Q: What does r²SCAN+D3(BJ)-ATM give for a sheet of SnCuO2 (P4mm) (4 layers)?
A: The cleavage energy is 0.27 J/m2.